A Ga_{In} center in bixbyite In2O3 [Ia-3, no. 206] (charge +1, spin 1/2, on the In site with 6 O at a mean 2.18 Å, about C1 symmetry, nucleus: In with 6 O at 2.12 to 2.23 Å, 2.23 Å from the atom with the most spin) was studied in r2SCAN on HSE06 geometries (remark: the isotropic part lacks core polarization), where its indium-115 isotropic HFC constant equals -168 MHz and its anisotropic ¹¹⁵In hyperfine interaction constant b (A∥ = a + 2b) equals -3.86 MHz.